Computed values

Task: estimate the r2SCAN result for ordered Ge2.5Si1.5C3 (space group Cm).
Answer: density of states within about 0.4 eV of the Fermi level 0.101 states/eV per atom